Simulation summary

V2ReCo (space group P42/mmc) by r²SCAN -> elastic shear modulus 127 GPa, Young's modulus E 326 GPa
CaF2(111) [Fm-3m] on top of CdF2(111) [Fm-3m] by r2SCAN+rVV10 -> work of separation W_sep 1.20 J m⁻², shortest nearest-neighbor distance across the interface 2.34 angstrom, interface dipole potential step ΔV -0.307 eV
Mo(110) [Im-3m] on top of YAlO3(001) [Pnma] by r2SCAN+rVV10 -> shortest nearest-neighbor distance across the interface 2.06 angstrom, interface dipole potential step ΔV 1.34 eV
Re2Si (space group P-62m) by r²SCAN -> mean atomic volume 14.1 Å^3/atom
LiBaN (space group P63/mmc) by HSE -> calculated E_g 1.42 eV
Mg(0001) [P63/mmc] on top of TaSi2(0001) [P6422] by r2SCAN+rVV10 -> work of separation W_sep 2.11 J m⁻², shortest nearest-neighbor distance across the interface 2.55 angstrom, junction contact potential -0.453 eV
Cu2Mg11S12 (space group R-3m) by r²SCAN -> volumetric mass density 3.01 g cm⁻³, E_hull (compound itself excluded from the hull) 14 meV atom⁻¹, cohesion energy 3.97 eV atom⁻¹
W(110) [Im-3m] on top of Ni2Ge(100) [Pnma], coincidence cell 3 by r2SCAN+rVV10 -> work of separation W_sep 4.21 J m⁻², shortest nearest-neighbor distance across the interface 2.35 angstrom, junction contact potential 0.0349 eV